{"compound": "N3SiTi4", "space_group": "P63/mmc, No. 194", "method": "GFN1-xTB (tight binding)", "G_H [GPa]": 82.44, "polycrystalline Young's modulus (Hill) [GPa]": 217.7, "C11 [GPa]": 326.9, "C12 [GPa]": 145.9, "C13 [GPa]": 139.5, "C33 [GPa]": 311.8}
{"compound": "GeIr2LaP(100) surface", "space_group": "P4/nmm, No. 129", "system": "4.1 Å thick", "method": "r2SCAN", "remark": "doubtful", "DOS within ~0.2 eV of E_F [states/eV per atom]": 0.623}
{"compound": "CdPb2STe2", "space_group": "P-3m1, No. 164", "method": "HSE06", "volume per atom [Å³ per atom]": 30}
{"compound": "FeIr3Ru", "system": "film with its surfaces parallel to the (001) planes, film thickness ~10 Å, plane indexed on the ordered lattice, Pt replacing the outermost Ir atoms", "method": "vdW-DF-C09", "net magnetic moment μ [μB/atom]": 0.4}
{"compound": "MgPdPtZr", "space_group": "F-43m, No. 216", "method": "r2SCAN", "DOS within ~0.4 eV of E_F [states/eV per atom]": 0.568}
{"compound": "FePt6Cu", "space_group": "P4/mmm", "method": "r2SCAN", "unit cell dimension a [Å]": 3.886, "unit-cell parameter c [Å]": 7.702}
{"compound": "Ga3Al5P8", "space_group": "Amm2", "system": "Zn substituting for Ga (site 2 of 2), 1 in 6", "method": "r2SCAN", "unit cell dimension a [Å]": 3.849, "cell parameter along the b axis [Å]": 7.720, "unit-cell parameter c [Å]": 22.00, "doped-site bond distance d_avg, averaged over the 4 nearest neighbours [Å]": 2.367, "ΔV/V (per-atom volumes) [%]": -0.125}
{"compound": "Ca5GePd2", "space_group": "Fmmm, No. 69", "system": "Ni_Pd, sublattice concentration 1/8", "method": "r2SCAN", "DOS within ~0.4 eV of E_F [states/eV per atom]": 0.499}
{"compound": "ordered WS1.4Se0.6", "space_group": "Cm, No. 8", "system": "free-standing 2D crystal, 1 layer thick", "method": "r²SCAN+D3(BJ)", "cleaving energy [J/m2]": 0.5}
{"compound": "K2N6NiO12Sr", "space_group": "Fm-3, No. 202", "system": "neutral Sr_K, 44-site supercell", "method": "r2SCAN", "largest atomic spin magnetic moment [μ_B]": 1.470}
{"compound": "HgPb3Sn2Te6", "space_group": "Pm, No. 6", "system": "Sb_Te (next to 5 Pb and 1 Sn), sublattice concentration 1/12", "method": "MACE-MPA-0 (machine-learned potential)", "energy of substitution [eV]": 1.0}
{"compound": "ordered Cd0.5Zn0.5S", "space_group": "Pmm2, No. 25", "system": "P_S (next to 4 Cd), sublattice concentration 1/12", "method": "PBEsol", "remark": "doubtful", "net magnetic moment of the simulation cell (spin only) [μ_B]": 0.143, "largest atomic spin magnetic moment [μ_B]": 0.027}